Computed values

crystal & case & functional & remark & surface stress along the 7.29 Å cell edge (tensile positive) [N/m] & diagonal component of the surface stress tensor perpendicular to the 7.29 Å lattice vector (tension taken as positive) [N/m] & magnitude of the surface shear stress along the 7.29 Å cell edge [N/m] \\
\hline
antipolar Pbca Hf₀.₅Zr₀.₅O₂ (211) slab in vacuum (3 cation layers) & indexed on a 10.0 × 5.2 × 5.1 Å cell, Hf and Zr in alternate planes, bare & r2SCAN+rVV10 & not checked against measurements & 3.71 & 3.87 & 0.14 \\